DFT results

Cd2 Hg2 S1 Te3 in Pmm2, neutral tellurium-site vacancy (V_Te) (site 2 of 3), 32-atom supercell by HSE06 → computed max. energy gap near EF 1.401 eV, computed electronic gap between occupied and empty levels 1.401 eV
Ge1 Sc4 Te4 in C2/m, (110) slab, 11.3-Å-thick slab by HSE06 → computed Eg 0.76 eV
In1 Mg2 Rh4 Ti1 in P4/mmm, silicon atom occupying an indium lattice site (Si_In), 1/4 substitution by r2SCAN → ΔE_sub -0.81 eV
K2NaCrF6 in Fm-3m, (110) surface, 5.8 Å film by HISS → electron affinity 1.53 eV
Hg2 Se1 Te1 in Pmn21, (100) slab, 4.5-Å-thick slab by LAK → ionization potential (IP) 5.29 eV
Mo1 Ta1 in I4/mmm, (110) slab, 14.4-Å-thick slab by PBEsol → work function φ 4.13 eV
infinite-layer LaNiO2, barium atom occupying a lanthanum lattice site (Ba_La), 1/8 substitution by PBEsol → ΔE_sub 1.28 eV
As4 Ca1 Co6 in P-6m2 by HSE06 → average DOS within approximately ±0.4 eV of the Fermi level 0.415 states/eV per atom